Simulation summary

Ge<sub>2</sub>CSe<sub>6</sub> [C222, #21] | DFT (PBE) | lattice constant a 6.502 Å | lattice constant b 12.34 Å | lattice constant c 6.957 Å | density 3.754 g/cm³ | mean distance to the nearest neighbour 2.197 Å | shortest distance from C to its first shell of neighbours 2.019 Å
MgCuPCl [Pmm2, #25], -1.5% uniaxial strain along [100] | DFT (PBE) | lattice constant a 3.444 Å | lattice constant b 4.262 Å | lattice constant c 6.148 Å | density 2.839 g/cm³ | mean distance to the nearest neighbour 2.323 Å | shortest distance from P to its first shell of neighbours 2.204 Å
CdZnSSe [P3m1, #156], -2.25% biaxial strain in the (0001) plane | DFT-LDA | lattice constant a 3.865 Å | lattice constant c 6.749 Å | density 5.493 g/cm³ | mean distance to the nearest neighbour 2.382 Å | shortest distance from Zn to its first shell of neighbours 2.337 Å | longest distance from Zn to its first shell of neighbours 2.394 Å
Zn3Bi2 [Pn-3m], at 6 GPa | DFT (PBEsol) | lattice constant a 6.220 Å | density 8.477 g/cm³ | mean distance to the nearest neighbour 2.693 Å | shortest distance from Zn to its first shell of neighbours 2.693 Å | longest distance from Zn to its first shell of neighbours 2.693 Å | change in volume -9.991 %